Simulation summary

| Crystal | Case | Functional | Result |
|---|---|---|---|
| gaseous W(NtBu)2(NMe2)2 | name: bis(tert-butylimido)bis(dimethylamido)tungsten (BTBMW) | ωB97X-D3(BJ) | shortest W-N distance (center to ligand) 1.756 Å; longest W-N distance (center to ligand) 1.967 Å; smallest N-W-N angle 107 degrees; largest N-W-N angle 116 degrees |
| gaseous W(NH2)5 | - | PBE0-D3(BJ) | shortest W-N distance (centre to ligand) 1.945 Å; longest W-N distance (centre to ligand) 1.983 Å; intrinsic atomic orbital charge on the central W 1.64 e; Bader charge on the central W 2.61 e |
| gaseous W(NtBu)2(NEtMe)2 | - | PBE0-D3(BJ) | shortest W-N distance (centre to ligand) 1.757 Å; longest W-N distance (centre to ligand) 1.961 Å; intrinsic atomic orbital charge on the central W 1.48 e; Bader charge on the central W 2.55 e |